Simulation summary

[r²SCAN] orthorhombic ordered Sn0.25Ge0.25Si0.5O2 (Imm2, #44): volume = 9.3 Å³/atom